Simulation summary

[optB88-vdW on rev-vdW-DF2 geometries] clean Ru(0001), ordered monolayer of the thiol C4H10S (R-SH → RS* + ½ H2, R = butyl), surface density 5.29 molecules per nm², 1 in each cell (remark: not checked against measurements): reaction energy per molecule relative to the uncoated surface and gas-phase molecules (negative = favorable) = -2.41 eV
[r²SCAN+rVV10 on rev-vdW-DF2 geometries] Si(111):H (1 H per topmost Si), ordered monolayer of the alkyne C10H18 (Si-H* + R-C≡CH → Si-CH=CHR*, R = octyl), surface density 3.91 molecules per nm², 2 in each cell (remark: not checked against measurements): reaction energy per molecule relative to the uncoated surface and gas-phase molecules (negative = favorable) = -2.72 eV
[optB88-vdW on rev-vdW-DF2 geometries] bare Cu2O(111), ordered monolayer of the carboxylic acid C13H26O2 (R-COOH → RCOO* + H*, R = dodecyl, H* on a surface anion), 4.84 molecules per nm², 3 per cell (remark: not checked against measurements; a non-stoichiometric surface may be more stable; not every molecule is bonded to the surface; protons moved, so the layer isn't quite the equation's product; includes a rearrangement of the surface): reaction energy per molecule relative to the uncoated surface and gas-phase molecules (negative = favorable) = -2.75 eV
[rev-vdW-DF2] clean W(110), ordered monolayer of the carboxylic acid C12H24O3 (R-COOH → RCOO* + ½ H2, R = 11-hydroxyundecyl), surface density 4.04 molecules per nm², 2 in each cell (remark: not checked against measurements): reaction energy per molecule relative to the uncoated surface and gas-phase molecules (negative = favorable) = -3.06 eV, reaction energy per unit area relative to the uncoated surface and gas-phase molecules (negative = favorable) = -12.4 eV/nm², Φ_bare = 5.07 eV
[r²SCAN+rVV10 on rev-vdW-DF2 geometries] bare Cu(111), ordered monolayer of the amine C8H19N (R-NH2 → RNH2*, R = octyl), 3.64 molecules per nm², 1 per cell (remark: not checked against measurements): reaction energy per molecule relative to the uncoated surface and gas-phase molecules (negative = favorable) = -1.40 eV, Φ_bare = 4.95 eV
[rev-vdW-DF2] bare Mo(110), ordered monolayer of the carboxylic acid C5H10O2 (R-COOH → RCOO* + ½ H2, R = butyl), 4.09 molecules per nm², 2 per cell (remark: not checked against measurements; a carboxylate has bent over, and binds through its carbon too): reaction energy per molecule relative to the uncoated surface and gas-phase molecules (negative = favorable) = -2.57 eV, reaction energy per unit area relative to the uncoated surface and gas-phase molecules (negative = favorable) = -10.5 eV/nm²
[BEEF-vdW on rev-vdW-DF2 geometries] clean Co(0001), ordered monolayer of the phosphonic acid C2H7O3P (R-PO(OH)2 → RPO3H* + ½ H2, R = ethyl), surface density 3.17 molecules per nm², 1 in each cell (remark: not checked against measurements): reaction energy per molecule relative to the uncoated surface and gas-phase molecules (negative = favorable) = -1.29 eV, Φ_bare = 5.14 eV
[BEEF-vdW on rev-vdW-DF2 geometries] (-111) face of bare monoclinic HfO2, ordered monolayer of the thiol C6H5F9S (R-SH → RS* + H*, R = 1H,1H,2H,2H-perfluorohexyl, H* on a surface anion), surface density 2.29 molecules per nm², 1 in each cell (remark: not checked against measurements): reaction energy per molecule relative to the uncoated surface and gas-phase molecules (negative = favorable) = -1.56 eV
[BEEF-vdW on rev-vdW-DF2 geometries] α-quartz SiO2(0001) with 9.7 geminal silanols per nm², ordered monolayer of the aminosilane C6H17NSi (O-H* + R-SiMe2(NMe2) → O-SiMe2R* + HNMe2, R = ethyl), 3.25 molecules per nm², 2 per cell (remark: not checked against measurements): reaction energy per molecule relative to the uncoated surface and gas-phase molecules (negative = favorable) = -0.16 eV
[rev-vdW-DF2] clean Au(111), ordered monolayer of the thiol C12H26S (R-SH → RS* + ½ H2, R = dodecyl), surface density 4.58 molecules per nm², 1 in each cell (remark: not checked against measurements; without the metal adatoms that real thiolates bind; without the herringbone reconstruction): reaction energy per molecule relative to the uncoated surface and gas-phase molecules (negative = favorable) = -1.51 eV, reaction energy per unit area relative to the uncoated surface and gas-phase molecules (negative = favorable) = -6.9 eV/nm²
[BEEF-vdW on rev-vdW-DF2 geometries] TiO2(101) (anatase, clean surface), ordered monolayer of the thiol C11H24S (R-SH → RS* + H*, R = undecyl, H* on a surface anion), surface density 5.17 molecules per nm², 2 in each cell (remark: not checked against measurements; protons moved, so the layer isn't quite the equation's product): reaction energy per molecule relative to the uncoated surface and gas-phase molecules (negative = favorable) = -0.90 eV
[BEEF-vdW on rev-vdW-DF2 geometries] bare rutile SnO2(110), ordered monolayer of the phosphonic acid C18H39O3P (R-PO(OH)2 → RPO3H* + H*, R = octadecyl, H* on a surface anion), 2.33 molecules per nm², 1 per cell (remark: not checked against measurements; sensitive to the slab's thickness; protons moved, so the layer isn't quite the equation's product): reaction energy per molecule relative to the uncoated surface and gas-phase molecules (negative = favorable) = -4.23 eV